First-principles data

[DFT (r2SCAN)] Sc3NiMgN4 (Cmcm): maximum magnetic moment on an individual atom = 0.71 Bohr magnetons, magnetization = 0.11 T, magnitude of the spin polarisation of the Fermi-level density of states = 96 %, energy of the lowest non-ferromagnetic order relative to the ferromagnetic state = 4 meV per magnetic atom
[r2SCAN+U] V2TiCr2O10 (P-1): maximum magnetic moment on an individual atom = 2.40 Bohr magnetons, magnetization = 0.20 T, energy of the lowest non-ferromagnetic order relative to the ferromagnetic state = -4 meV per magnetic atom
[DFT (r2SCAN)] ZnCuTi2 (Fm-3m): maximum magnetic moment on an individual atom = 0.61 Bohr magnetons, magnetization = 0.33 T, magnitude of the spin polarisation of the Fermi-level density of states = 15 %
[DFT (r2SCAN)] ScLaGe (P4/nmm): maximum magnetic moment on an individual atom = 0.51 Bohr magnetons, magnetization = 0.26 T, magnitude of the spin polarisation of the Fermi-level density of states = 13 %, energy of the lowest non-ferromagnetic order relative to the ferromagnetic state = 27 meV per magnetic atom